First-principles data

Compound	Symmetry	Method	Enthalpy of formation [eV/atom]	measured
Zr3NiO	Cmcm	DFT (r2SCAN)	-1.4	-
ZrAuTl	F-43m	DFT (r2SCAN)	-0.4	-
Be4GeTe5	P3m1	r2SCAN+rVV10	-0.3	-
Ba3La2Ge2S4	R-3m	r2SCAN+rVV10	-2.0	-
CuSiPS	P3m1	r2SCAN+rVV10	-0.4	-
FeGa2N3	Pmn2_1	DFT (r2SCAN)	-0.5	-
Cs2HgSiSe4	Fddd	DFT (r2SCAN)	-0.9	-
TlCrSnS4	Pm	r2SCAN+rVV10	-0.7	-
Cs4Au3Cl	I4/mmm	DFT (r2SCAN)	-0.8	-
BeCl2	P4_2/nmc	r2SCAN+rVV10	-1.7	BeCl2 (phase not stated): formation enthalpy = -511.7 kJ/mol (298 K)
TlCd4O4	I4/m	DFT-PBEsol	-0.8	-
Bi6ThO12	P1	r2SCANh	-1.6	-
Li3SrN3	P1	DFT (r2SCAN)	-0.5	-
Ta7B8S8	P3m1	DFT (r2SCAN)	-0.8	-
CdZrSnS4	Imma	r2SCAN+rVV10	-1.1	-
SnGeO3	R-3	HSE06+D3	-1.6	-
YHfN2Cl	P3m1	DFT (r2SCAN)	-2.1	-
CaY3Te3I2	R3m	r2SCAN+rVV10	-1.6	-
Ni7GeO12	C2	r2SCAN+U	-1.1	-
Ga2GeTe	I-42d	r2SCAN+rVV10	-0.2	-
Ba2La4CuPtO10	Cmmm	r2SCAN+U	-3.0	-
K2HfO3	Cmc21	r2SCAN0	-2.6	-
La7Mg2N8	P6_3/mmc	DFT (r2SCAN)	-1.4	-
PaTa2B3O12	P-1	DFT (r2SCAN)	-3.0	-
Zn4In2As3I5	Pmm2	r2SCAN+rVV10	-0.5	-
InSBr	Pmmn	hybrid DFT (HSE06)	-0.8	-
Pt3Ge2	Pnma	DFT (r2SCAN)	-0.4	-
Sc2Tc3Rh	P63/mmc	DFT (r2SCAN)	-0.5	-
HgSb2	Pna2_1	DFT (r2SCAN)	0.0	-
HfZrCu	I4mm	DFT (r2SCAN)	-0.1	-
CuAuSc2S4	Pmc2_1	r2SCANh	-1.4	-
Cs4Dy3BiSe2S6	R-3m	DFT (r2SCAN)	-1.8	-